Calculated properties

According to PET-OMAD-S (machine-learned potential), pyrite-type PdAs$_2$ has an aggregate compressional wave velocity V$_P$ of 4.934 km s⁻¹, a v$_t$ (polycrystal) of 2.638 km s⁻¹ and a Debye temperature from elastic constants of 335.1 K. At the PET-OMAD-S (machine-learned potential) level, SnAgMg (F-43m) shows an aggregate compressional wave velocity V$_P$ of 3.687 km s⁻¹, a v$_t$ (polycrystal) of 1.722 km s⁻¹ and a Debye temperature from elastic constants of 205.0 K. At the PET-OMAD-S (machine-learned potential) level, Ti3AlB (Pm-3m) shows an aggregate compressional wave velocity V$_P$ of 7.853 km s⁻¹, a v$_t$ (polycrystal) of 4.655 km s⁻¹ and a Debye temperature from elastic constants of 619.7 K. According to PET-OMAD-S (machine-learned potential), zincblende BeSe (at 8 GPa) has an aggregate compressional wave velocity V$_P$ of 6.221 km s⁻¹, a v$_t$ (polycrystal) of 3.460 km s⁻¹ and a Debye temperature from elastic constants of 460.4 K.